Simulation summary

SevenNet-0 (machine-learned potential) run on Mg4RhPd2Ag in R-3m, -1.5% biaxial strain in the (11-20) plane finished: energy relative to the unstrained cell = 3.242 meV/atom, mean in-plane stress, positive in tension = -2.176 GPa
LDA run on 3R-gallium selenide, +2.4% uniaxial strain along [1-100] finished: energy relative to the unstrained cell = 3.638 meV/atom, uniaxial stress, positive in tension = 2.004 GPa
PET-OMat-S (machine-learned potential) run on Co2ZrGe3 in No. 139, -2% biaxial strain in the (001) plane finished: energy relative to the unstrained cell = 7.952 meV/atom, mean in-plane stress, positive in tension = -4.284 GPa
MACE-MPA-0 (machine-learned potential) run on Ga2CaSr2As4 in No. 12, -3.6% biaxial strain in the (001) plane, other dimensions held finished: energy relative to the unstrained cell = 23.61 meV/atom, mean in-plane stress, positive in tension = -4.452 GPa
MACE-MPA-0 (machine-learned potential) run on Pt2Co4Fe2Mn in No. 156, +2% biaxial strain in the (0001) plane, other dimensions held finished: energy relative to the unstrained cell = 12.00 meV/atom, mean in-plane stress, positive in tension = 7.216 GPa
HSE06 run on Al4PtCoRh2 in No. 166, +2% biaxial strain in the (0001) plane (remark: doubtful) finished: energy relative to the unstrained cell = 12.15 meV/atom, mean in-plane stress, positive in tension = 7.188 GPa
r2SCAN run on MoSiGe in No. 153, +1.5% biaxial strain in the (11-20) plane, other dimensions held finished: energy relative to the unstrained cell = 9.532 meV/atom, mean in-plane stress, positive in tension = 7.051 GPa
MACE-MPA-0 (machine-learned potential) run on Mn2LaSi2N in No. 65, -1% uniaxial strain along [100] finished: energy relative to the unstrained cell = 1.106 meV/atom, uniaxial stress, positive in tension = -2.493 GPa
PET-OMat-S (machine-learned potential) run on Sc2Y3SiTe5 in No. 12, +0.8% biaxial strain in the (010) plane finished: energy relative to the unstrained cell = 1.346 meV/atom, mean in-plane stress, positive in tension = 0.819 GPa
PET-OMat-S (machine-learned potential) run on BiInAu3 in No. 156, +3% biaxial strain in the (0001) plane finished: energy relative to the unstrained cell = 8.373 meV/atom, mean in-plane stress, positive in tension = 1.851 GPa
PET-MAD-S 1.6 (machine-learned potential) run on TaW3B4 in No. 38, +3% biaxial strain in the (100) plane, other dimensions held finished: energy relative to the unstrained cell = 35.96 meV/atom, mean in-plane stress, positive in tension = 17.63 GPa
MACE-MPA-0 (machine-learned potential) run on TaTiO4 in No. 119, -0.8% biaxial strain in the (001) plane finished: energy relative to the unstrained cell = 1.368 meV/atom, mean in-plane stress, positive in tension = -2.165 GPa
PBEsol run on ZrBi2SnO6 in No. 146, +3% shear strain between [0001] and [1-100] finished: energy relative to the unstrained cell = 0.983 meV/atom, shear stress = 0.695 GPa
MACE-MPA-0 (machine-learned potential) run on CaZn3In in I4mm, +2% biaxial strain in the (100) plane finished: energy relative to the unstrained cell = 3.973 meV/atom, mean in-plane stress, positive in tension = 1.449 GPa
PBEsol run on ZnMgSe2 in No. 187, +2% uniaxial strain along [0001] finished: energy relative to the unstrained cell = 1.549 meV/atom, uniaxial stress, positive in tension = 1.096 GPa
r2SCAN run on Hg4Au3AgS4 in No. 2, +1.5% biaxial strain in the (100) plane finished: energy relative to the unstrained cell = 1.620 meV/atom, mean in-plane stress, positive in tension = 0.690 GPa
MACE-MPA-0 (machine-learned potential) run on niobium in No. 229, +1.6% biaxial strain in the (110) plane finished: energy relative to the unstrained cell = 0.509 meV/atom, mean in-plane stress, positive in tension = 0.408 GPa
PET-OMat-S (machine-learned potential) run on Ta2Nb4As3Bi3 in No. 8, -1.5% biaxial strain in the (100) plane finished: energy relative to the unstrained cell = 6.878 meV/atom, mean in-plane stress, positive in tension = -3.465 GPa
r2SCAN run on fergusonite yttrium niobate, -0.75% biaxial strain in the (010) plane finished: energy relative to the unstrained cell = 1.735 meV/atom, mean in-plane stress, positive in tension = -2.670 GPa
PET-MAD-S 1.6 (machine-learned potential) run on In3Pd2Y3 in No. 189, -2.4% biaxial strain in the (0001) plane, other dimensions held finished: energy relative to the unstrained cell = 14.43 meV/atom, mean in-plane stress, positive in tension = -4.277 GPa
PET-OMAD-S (machine-learned potential) run on Ga2Mn2Y2B in No. 12, +1% biaxial strain in the (100) plane, other dimensions held finished: energy relative to the unstrained cell = 2.378 meV/atom, mean in-plane stress, positive in tension = 2.190 GPa
PET-MAD-S 1.6 (machine-learned potential) run on Al3CuRh4 in No. 166, -0.5% uniaxial strain along [1-100] finished: energy relative to the unstrained cell = 0.241 meV/atom, uniaxial stress, positive in tension = -1.267 GPa
r²SCAN+D3(BJ) run on antimony selenoiodide in No. 62, +2.25% biaxial strain in the (001) plane, other dimensions held finished: energy relative to the unstrained cell = 4.718 meV/atom, mean in-plane stress, positive in tension = 1.020 GPa
SevenNet-0+D3(BJ) (machine-learned potential) run on NbHfSrNaO6 in No. 216, +3% biaxial strain in the (001) plane, other dimensions held finished: energy relative to the unstrained cell = 30.77 meV/atom, mean in-plane stress, positive in tension = 11.46 GPa
PET-OMat-S (machine-learned potential) run on triiron boride in No. 62, +2% biaxial strain in the (010) plane finished: energy relative to the unstrained cell = 7.359 meV/atom, mean in-plane stress, positive in tension = 5.879 GPa
GFN1-xTB (tight binding) run on TiV4C5 in No. 166, +2% biaxial strain in the (0001) plane finished: energy relative to the unstrained cell = 9.460 meV/atom, mean in-plane stress, positive in tension = 7.844 GPa
PET-OMat-S (machine-learned potential) run on MnRh2WO8 in Cmmm, -1.2% biaxial strain in the (100) plane finished: energy relative to the unstrained cell = 4.869 meV/atom, mean in-plane stress, positive in tension = -5.900 GPa
r²SCAN+D3(BJ) run on PtHf2Se3Te3 in No. 8, +0.8% uniaxial strain along [100] finished: energy relative to the unstrained cell = 0.121 meV/atom, uniaxial stress, positive in tension = 0.221 GPa
PBEsol run on Ni4RhFe in No. 38, +2% biaxial strain in the (001) plane (remark: doubtful) finished: energy relative to the unstrained cell = 10.08 meV/atom
PET-OMat-S (machine-learned potential) run on CoRhCaP2 in No. 119, +1.5% biaxial strain in the (100) plane finished: energy relative to the unstrained cell = 4.272 meV/atom, mean in-plane stress, positive in tension = 2.871 GPa
GFN1-xTB (tight binding) run on AlGaIn6N8 in No. 156, -1.2% biaxial strain in the (0001) plane finished: energy relative to the unstrained cell = 2.227 meV/atom, mean in-plane stress, positive in tension = -1.881 GPa
MACE-MPA-0 (machine-learned potential) run on TaVSi6C8 in Pm, +1.5% uniaxial strain along [100] finished: energy relative to the unstrained cell = 2.357 meV/atom, uniaxial stress, positive in tension = 4.535 GPa